Simulation summary

DFT-r2SCAN gives the (0001) rhombohedral NaBS₂ surface [R3̄c] (top layer NaBS₂, then NaBS₂, from the bulk band edges) an IP of 5.44 eV. DFT-r2SCAN gives orthorhombic Ra₂B₅O₉I [Pnn2] an average volume per atom of 14.2 Å³/atom. DFT-r2SCAN predicts that the (100) orthorhombic Bi₂OS₂ surface [Cmc2₁] (top layer Bi₂OS₂, then Bi₂OS₂) has a mean tensile surface stress (τ_11 + τ_22)/2 of -0.2 N/m. r²SCAN with HSE06 band edges gives a substitutional cobalt impurity at the lithium site (CoLi) in orthorhombic Ca₇LiGe₃H₃ [Pnma] (remark: further charges may be stable) a number of unpaired electrons in the 0 charge state of 2 and a number of unpaired electrons in the -1 charge state of 1.